CuNb2, (001)-oriented film, thickness ≈ 9 Å, Zr substituted for the outermost Nb | HISS | calculated VBM–CBM gap: 0.00 eV
NiRu5 [R32, no. 155] | HSE | electronic DOS in a window of about ±0.4 eV centered on the Fermi energy: 0.710 states/eV per atom
Al2C2CrTi3 [P3m1, no. 156], vanadium dopant on a titanium site (site 3 of 3), site fraction 1/12 | r²SCAN+SOC | electronic DOS in a window of about ±0.4 eV centered on the Fermi energy: 0.490 states/eV per atom
In3Ga3P4As2 [Pmm2], neutral P-on-As antisite (next to 4 In), 24-atom cell | r²SCAN+D3(BJ) | calculated widest gap in the density of states around EF: 1.064 eV | calculated ε(lowest unoccupied) − ε(highest occupied): 1.064 eV
GaMg4Sn3Sr4 [Pm, no. 6] | r²SCAN | cell volume per atom: 29.0 Å³/atom
GeSc2Se4 [R3m, no. 160], neutral vacancy on the selenium sublattice (site 4 of 4), 28-site supercell, all Δμ = 0 relative to the elemental phases | r²SCAN+D3(BJ) | formation energy E_f: 4.07 eV
Ba2Pd6SiP [R-3m], neutral P interstitial, 30-atom cell | HSE12s | electronic DOS in a window of about ±0.4 eV centered on the Fermi energy: 0.274 states/eV per atom
GaAlNAs [Pmn21], (100) surface, 6.9 Å film | mBEEF | calculated lowest direct bandgap: 1.919 eV
Bi2Fe [I4/mcm, no. 140], (101) face, 8.7-Å-thick slab | HSE (remark: doubtful: the result may have an error that comes from the set-up or the analysis) | highest spin moment of any atom: 3.099 Bohr magnetons
2H-SiC [P63mc], Ir substituting for Si, 4.17% Ir | HSE (remark: doubtful: the run may have ended in a false, metastable or unconverged electronic or spin state) | calculated widest gap in the density of states around EF: 1.877 eV | calculated ε(lowest unoccupied) − ε(highest occupied): 0.000 eV [lab value: undoped SiC (2H, P63mc): band gap = 3.3 eV]
As4Ca3Cu2Mg2 [P-3m1, no. 164], bismuth dopant on a calcium site (9-fold site), site fraction 1/9 | HSE (remark: doubtful: it includes the strain energy of another functional's geometry) | substitution energy E_sub: 4.16 eV
V3Mo2 [R-3m] | PET-MAD-S 1.6 (machine-learned potential) | lowest optical phonon frequency at Γ (imaginary shown as negative): 199.8 1/cm